* vapor-phase conversion of GeH4 and CF3 into GeH3 and CHF3 by an abstraction mechanism: ωB97X-D3(BJ) d(Ge-H) for the reacting bond of reactant 1 1.53 Å, Mayer bond order of the reacting Ge-H bond in the first reactant 0.96, Hirshfeld partial charge on the Ge atom of the first reactant 0.24 e